First-principles data

- KFeCl₄ (C2): r2SCAN+U+rVV10 maximum on-site magnetic moment 3.89 Bohr magnetons, net magnetization 0.00 T, FM stabilisation energy against the most favourable competing order -4.8 meV per magnetic atom
- K₃MnInCl₆ (R-3m): r2SCAN+U+rVV10 maximum on-site magnetic moment 4.50 Bohr magnetons, net magnetization 0.00 T, FM stabilisation energy against the most favourable competing order -1 meV per magnetic atom